Computed values

Task: estimate the r2SCAN+rVV10 result for the ligand transfer O* + Hacnac → O-H* + acnac* (acnac = 4-iminopent-2-en-2-olate), which hands acnac to a top Y atom (originally bonded to 5 O) on pristine bixbyite Y2O3(111) surface (1.94 nm² supercell).
Answer: Bader charge of the reacting Y atom at the transition state 2.20 e, Bader charge of the reacting O atom at the transition state -1.43 e, Bader charge of the reacting H atom at the transition state 0.56 e and Bader charge of the reacting N atom at the transition state -1.32 e